Computed values

the ordered Sn0.2Ge0.8S0.2Te0.8 (010) surface (Cm) (8.4 Å thick) was studied in PET-OMat-S (machine-learned potential), where its surface energy equals 0.20 J/m2.